Q: What does DFT (PBEsol) give for a neutral H vacancy (site 2 of 2) in NaLi3H8N4 in I-4 (32-atom cell)?
A: The mean outward relaxation of the nearest neighbours around the defect is 0.228 Å and the greatest distance moved by any host atom is 0.291 Å.

Task: estimate the DFT (PBEsol) result for a neutral Si vacancy in Pt10HgPbSi2 in Pmmm (28-atom cell).
Answer: mean outward relaxation of the nearest neighbours around the defect -0.081 Å and greatest distance moved by any host atom 0.087 Å